formula & space group & case & theory & z_max − z_min of the non-H nuclei in the slab [Å] & smallest separation between two non-hydrogen atoms [Å] \\
\hline
GeSi3 & R3m & (11-20) surface, 5.9 Å film, hydrogen-capped & PBE & 3.919 & 2.355 \\
ordered Sn₀.₂₅Ge₀.₇₅ (112̄0) surface & R3m & H-terminated 6.3 Å slab & r²SCAN & 4.285 & 2.442 \\
Ge & Ia-3 & (110) surface, 10.0 Å film, hydrogen-capped & PBE & 9.589 & 2.435 \\
zinc-blende SiGe & F-43m & (110) surface, 7.9 Å film, hydrogen-capped & PBEsol & 5.842 & 2.390 \\
Ge1 Si1 Sn1 (100) surface & Imm2 & H-terminated 4.1 Å slab & PBEsol & 2.364 & 2.335 \\
Si3Ge2Sn & P3m1 & (11-20) surface, 6.0 Å film, hydrogen-capped & PBEsol & 4.262 & 2.346 \\
SiSn & P63mc & (10-10) surface, 11.0 Å film, hydrogen-capped & r²SCAN & 8.484 & 2.588 \\
ordered Sn₀.₅Ge₀.₂₅Si₀.₂₅ (110) surface & C2/m & H-terminated 12.2 Å slab & PBE & 10.77 & 2.391 \\
2H-silicon carbide (101̄0) surface & P6₃mc & H-terminated 8.0 Å slab & PBE & 6.199 & 1.881 \\
diamond cubic Si & Fd-3m & (111) surface, 15.8 Å film, hydrogen-capped & PBE & 13.37 & 2.361 \\
ordered Sn₀.₅Ge₀.₅ (112̄0) surface & R3̄m & H-terminated 8.8 Å slab & PBE & 6.880 & 2.510 \\
Ge1 Si3 Sn2 (100) surface & Imm2 & H-terminated 8.2 Å slab & PBEsol & 6.286 & 2.341 \\